Simulation summary

CdAs2 (I4122), Pt substituting for As, 1 in 16
functional: MACE-MPA-0+D3(BJ) (machine-learned potential)
substitution energy: 0.87 eV

herzenbergite (SnS), Se substituting for S, 1 in every 16 substituted
functional: DFT (PBEsol)
remark: doubtful: it relaxed to a cell whose proportions differ from the given one's by over 8%
substitution energy: 0.16 eV